Simulation summary

Task: estimate the HSE06 at r2SCAN's lattice result for the (H_i–Nb_Hf) defect complex in monoclinic HfO2 (charge 0, C1 symmetry, local vibrational mode: the 3rd highest of 3).
Answer: harmonic wavenumber 1001 cm-1